First-principles data

Formula; System; Functional; Remark; IR band intensity per simulation cell (electric field along the surface normal) [km/mol]
hydroxylated α-cristobalite SiO2(101) (single silanols, 4.9 OH/nm²); band of the O-H stretch of weakly hydrogen-bonded OH bonded to Hf and Si (one mode per cell) at the reacting site after the step Hf-O-H* + AlMe3 → Hf-O-AlMe2* + CH4 (earlier: HfCl4 binds at O-H and loses Cl as HCl, then H2O replaces the grafted group's Cl with OH, releasing HCl (three times)), 1.6 nm² cell; rev-vdW-DF2; "not checked against measurements; the product may have lower forms"; 0.6
hydroxylated m-HfO2(-111) with 2.3 terminal and 2.3 bridging OH groups per nm²; band of the O-H stretch of OH bonded to two Hf (2 modes per cell) at the reacting site before the step O-H* + HfCp2Cl2 → O-Hf(C5H5)2Cl* + HCl, 1.3 nm² cell; PBEsol; "not checked against measurements; other bonds also changed, which the equation doesn't show"; 11